| crystal | space group | system | theory | result |
|---|---|---|---|---|
| Rh3In | I4/mmm | Ni substituting for Rh (site 2 of 2), 16.7% Ni | LAK | density of states within about 0.4 eV of the Fermi level 0.933 states/eV per atom; spin polarisation near the Fermi level -9.53 %; net spin moment of the cell 2.77 μB; largest spin moment on one atom 0.825 μB |
| barium platinum zinc silicide (Ba₂Pt₃ZnSi₄) | P4̄m2, tetragonal | neutral native Si interstitial, 30-atom supercell | GAM | density of states within about 0.4 eV of the Fermi level 0.407 states/eV per atom |